Simulation summary

formula & space group & case & theory & volume [Å³/atom] \\
\hline
CsRbAgAs & P21/m & - & hybrid DFT (HSE06) & 35.8 \\
PbZnSeTe & P3m1 & - & PET-OMAD-S (machine-learned potential) & 31.6 \\
MnRu2Ga & R-3m & -1.5% biaxial strain in the (10-10) plane & hybrid DFT (HSE06) & 13.1 \\
MnIrCoAl & P4222 & - & SevenNet-0 (machine-learned potential) & 13.0 \\